First-principles data

ordered HgS0.75Te0.125Se0.125 in Pm, no. 6 was studied in SOGGA, where its ΔE_mix vs. Pmn21 Hg4S3Se and Pmn21 Hg4S3Te equals 1.468 meV/atom.